Calculated properties

Al$_5$CoNi$_3$Pt in I4mm, (001) plane strained biaxially by -1.5%; DFT-PBEsol; density of states N(E) averaged over approximately E$_F$ ± 0.4 eV 0.488 states/eV per atom; E$_{strain}$ 2.376 meV per atom; average in-plane stress (tensile positive) -2.120 GPa
Ti5Co2 in C2/c, +1% uniaxial strain along [010]; DFT-PBEsol (remark: doubtful: the average over energy may be far from the value at the Fermi level itself, and can even change the other way); density of states N(E) averaged over approximately E$_F$ ± 0.4 eV 1.121 states/eV per atom